1. bare Si(111), with adatoms and rest atoms (2×2), recoil ejection of Si from the surface, kick along the outward normal to the Si atom, which has 3 Si-Si bonds to the surface and lies 0.70 Å below the highest atom, 1.54 nm² cell at 0 K, one trajectory after a recoil of 7.681 eV: r²SCAN molecular dynamics instantaneous Ek of Si in the surface-normal direction at 7.55 fs 6.79 eV, instantaneous Ek of Si in the surface-normal direction at 16 fs 4.76 eV, instantaneous Ek of Si in the surface-normal direction at 24.59 fs 2.98 eV, instantaneous Ek of Si in the surface-normal direction at 38.27 fs 1.57 eV, instantaneous Ek of Si in the surface-normal direction at 57.26 fs 0.81 eV, instantaneous Ek of Si in the surface-normal direction at 80.94 fs 0.50 eV